Q: What does MS0 give for calcium incorporated on the lanthanum sublattice (next to 12 La) in tetragonal AuLa₅ (No. 123) (1 in every 20 substituted)?
A: The ΔE_sub is 0.21 eV.

Q: What does r2SCAN+D3(BJ)-ATM give for arsenic incorporated on the nitrogen sublattice in orthorhombic Ti₄N (No. 65) (1 in every 6 substituted)?
A: The ΔE_sub is 4.57 eV.